DFT results

CaScSe2 (P4/nmm, No. 129) by LDA (remark: doubtful: it includes the strain energy of another functional's geometry) -> formation energy from the elements -1.9 eV atom⁻¹
Nb8Cu3NiAl12 (R-3m, No. 166) by PET-OMat-S (machine-learned potential) -> Θ_D (elastic) 550.6 K